compound, symmetry, system, method, average DOS within approximately ±0.4 eV of the Fermi level [states/eV per atom]
calcium nickel boride (Ca3Ni7B2), "C2/m, no. 12", "cobalt substitutional on nickel (12-fold site), 1 out of 21", PBEsol, 0.500